First-principles data

According to rev-vdW-DF2, Mg₃B₄ [R-3m] has a V/N of 11.3 Å³ per atom.
At the PBEsol level, LiPdH₂ [P4/mmm] shows a V/N of 7.7 Å³ per atom.
According to r2SCAN+U, Ag₂NiTeO₅ [P-1] (remark: the magnetic order is undecided) has a magnetic moment per atom of 0.00 Bohr magnetons per atom.
At the r2SCAN level, In₄Al₃P₇ [Imm2] shows a bulk modulus B_0 of 77 GPa.
According to HSE06+D3, In2Al3BiSb4 [R3m] has a ΔH_f of -0.10 eV per atom.
At the r2SCAN level, CuAu₂TaTe₄ [P-42m] shows a ΔH_f of -0.28 eV per atom.
At the HSE06 level, CuAl₂AsSe₂ [I-4m2] shows a ΔH_f of -0.73 eV per atom.
According to r2SCAN, K₂YScO₄ [R-3m] has a ΔH_f of -3.00 eV per atom.